Calculated properties

At the HSE06 hybrid DFT level, the manganese-cadmium pair (Mn_Ga–Cd_Ga) in wurtzite GaN (charge -1, spin 2, about Cs symmetry, nucleus: Ga with 4 N at 1.90 to 1.96 Å, 3.2 Å from the atom with the most spin, mean of 2 alike) shows a ⁶⁹Ga quadrupole coupling constant of -9.70 MHz, a nuclear quadrupole coupling asymmetry η of 0.47, a Voronoi spin population of the atom of 0.013 electrons, a net s-electron spin within the atom's projector augmented-wave sphere of 0.005 electrons, a local p-channel spin population (PAW-sphere projection) of 0.010 electrons and a d-projected spin magnetization within the atom's PAW sphere of 0.001 electrons. At the HSE06 hybrid DFT level, the tin-magnesium pair (Sn_Ga–Mg_Ga) in β-Ga2O3 (C2/m, no. 12) (charge +1, spin 1/2, on the Ga site with 6 O at a mean 2.00 Å and the Ga site with 6 O at a mean 2.00 Å, about C1 symmetry, nucleus: Ga with 6 O at 1.93 to 2.09 Å, 2.09 Å from the atom with the most spin) shows a ⁶⁹Ga quadrupole coupling constant of 18.9 MHz, a nuclear quadrupole coupling asymmetry η of 0.14, a Voronoi spin population of the atom of -0.006 electrons, a net s-electron spin within the atom's projector augmented-wave sphere of -0.003 electrons and a local p-channel spin population (PAW-sphere projection) of -0.005 electrons.